DFT results

| Formula | Case | Theory | Remark | Result |
|---|---|---|---|---|
| bare diamond(100), with symmetric dimers (2×1) | C atom (in C4H12NSi; bonded to 3 H and N; one of 2 alike) of reacted SiMe3(NMe2) (split into C4H12NSi (on C) and CH3 (on C)), adsorbed at a surface density of 0.99 × 10¹⁴ per cm² | r²SCAN on r²SCAN+rVV10 geometries | other products may be lower | Bader effective charge of carbon in the ground state 0.32 e; q_Bader(C) with the core hole (hole charge included) -0.79 e; Bader electron gain ΔN of the adsorbate in response to core ionization (overestimates the transferred charge) 0.23; CLS_max − CLS_min for C 1s over like atoms (initial state) 0.08 eV |
| clean TiN(100) | C atom (in C4H10N; bonded to 2 H, N and C; one of 2 alike) of the adsorbed product of the step SiH2(NEt2)2 → SiH2(NEt2)* + NEt2*, adsorbed at a surface density of 0.86 × 10¹⁴ per cm² | r²SCAN on r²SCAN+rVV10 geometries | the program warned about the relaxation's electronic state; the product may have lower forms | Bader effective charge of carbon in the ground state 0.50 e; CLS_max − CLS_min for C 1s over like atoms (initial state) 0.06 eV |
| β-Si3N4(0001) surface with 6.0 NH2 and 6.0 NH groups per nm² | C atom (in a molecule with no bond to the surface; bonded to 2 H, C and Ru; one of 2 alike) of intact adsorbed (2,4-dimethylpentadienyl)(ethylcyclopentadienyl)ruthenium, adsorbed at a surface density of 0.67 × 10¹⁴ per cm² | r²SCAN on r²SCAN+rVV10 geometries | - | Bader effective charge of carbon in the ground state -0.07 e; q_Bader(C) with the core hole (hole charge included) -1.16 e; Bader electron gain ΔN of the adsorbate in response to core ionization (overestimates the transferred charge) 0.05; CLS_max − CLS_min for C 1s over like atoms (initial state) 0.14 eV |
| bare (110)-oriented molybdenum surface | C atom (bonded to 2 H and 2 C; one of 2 alike) of intact adsorbed (benzene)(1,3-cyclohexadiene)ruthenium, adsorbed at a surface density of 0.89 × 10¹⁴ per cm² | r²SCAN on r²SCAN+rVV10 geometries | partly dissociated, with a bond stretched by over 18% | Bader effective charge of carbon in the ground state -0.01 e; Bader electron gain ΔN of the adsorbate in response to core ionization (overestimates the transferred charge) 0.71; CLS_max − CLS_min for C 1s over like atoms (initial state) 0.18 eV |
| pristine (101) facet of anatase TiO2 | C atom (bonded to O and 2 C) of intact adsorbed acetone, adsorbed at a surface density of 0.86 × 10¹⁴ per cm² | r²SCAN on r²SCAN+rVV10 geometries | less sure, as electrons probably drifted into a level that the hole pulls down | q_Bader(C) with the core hole (hole charge included) -0.03 e; Bader electron gain ΔN of the adsorbate in response to core ionization (overestimates the transferred charge) 0.31 |
| bare Cu2O(111) | C atom (in C5HF6O2; bonded to H and 2 C) of reacted hexafluoroacetylacetone (enol) (split into C5HF6O2 (on Cu) and H (on O)), coverage 0.81 per nm² | r²SCAN on r²SCAN+rVV10 geometries | another termination may be more stable; the surface is metastable, as it has a lower form; includes a rearrangement of the slab; other products may be lower; less sure, as electrons probably drifted into a level that the hole pulls down | q_Bader(C) with the core hole (hole charge included) -1.23 e; Bader electron gain ΔN of the adsorbate in response to core ionization (overestimates the transferred charge) 0.46 |
| low-cristobalite SiO2(101) covered with NH2 at an areal density of 4.9 nm⁻² | C atom (in CHO; bonded to H and O, and to N of the surface) of reacted CO (turned into CH2NO (with NH2 from the slab, on Si)), adsorbed at a surface density of 0.61 × 10¹⁴ per cm² | r²SCAN on r²SCAN+rVV10 geometries | one of several forms of this termination; the surface is metastable, as it has a lower form; other products may be lower; less sure, as electrons probably drifted into a level that the hole pulls down | q_Bader(C) with the core hole (hole charge included) 0.06 e; Bader electron gain ΔN of the adsorbate in response to core ionization (overestimates the transferred charge) 1.32 |
| bare 4H-SiC(11-20) | C atom (in C2H6ClSi; bonded to 3 H and Si; one of 2 alike) of reacted SiMe3Cl (split into C2H6ClSi (on C and Si) and CH3 (on Si)), adsorbed at a surface density of 0.93 × 10¹⁴ per cm² | r²SCAN on r²SCAN+rVV10 geometries | other products may be lower | Bader effective charge of carbon in the ground state -0.78 e; q_Bader(C) with the core hole (hole charge included) -1.44 e; Bader electron gain ΔN of the adsorbate in response to core ionization (overestimates the transferred charge) 0.21; CLS_max − CLS_min for C 1s over like atoms (initial state) 0.05 eV |
| hydroxylated m-HfO2(-111) termination (per nm²: 2.3 terminal OH, 2.3 μ-OH, 2.3 H2O) | C atom (in C4F5; bonded to C and F, and to O of the surface) of reacted hexafluorobutadiene (split into F (on Hf) and C4F5 (on O)), adsorbed at a surface density of 0.76 × 10¹⁴ per cm² | r²SCAN on r²SCAN+rVV10 geometries | other products may be lower | Bader effective charge of carbon in the ground state 1.18 e; q_Bader(C) with the core hole (hole charge included) 0.15 e; Bader electron gain ΔN of the adsorbate in response to core ionization (overestimates the transferred charge) 0.76 |
| bare (111)-oriented copper surface | C atom (bonded to 3 H and O; one of 3 alike) of intact adsorbed SiPh(OMe)3, adsorbed at a surface density of 0.67 × 10¹⁴ per cm² | r²SCAN on r²SCAN+rVV10 geometries | - | Bader effective charge of carbon in the ground state 0.41 e; q_Bader(C) with the core hole (hole charge included) -0.63 e; Bader electron gain ΔN of the adsorbate in response to core ionization (overestimates the transferred charge) 0.43; CLS_max − CLS_min for C 1s over like atoms (initial state) 0.27 eV |